Sn2SiGe3N8 (Pm) | r²SCAN | theoretical density 5.375 g/cm3 | mean nearest-neighbor separation 1.848 Å | unit cell dimension a 8.055 Å | lattice parameter b 3.159 Å | c-axis lattice parameter 8.147 Å | lattice parameter β (conventional cell) 117.5 deg
cubic diamond (C), (110) facet, d_slab = 13.8 Å, hydrogen termination | LDA | conduction band minimum below the vacuum level 1.1 eV
GaIn3N4 (Pm), Al substituting for Ga, 1-in-4 replacement | LDA | substitution energy -1.8 eV
CoSi, slab model of the (110) surface, thickness ≈ 10 Å | PBE | work function φ 4.8 eV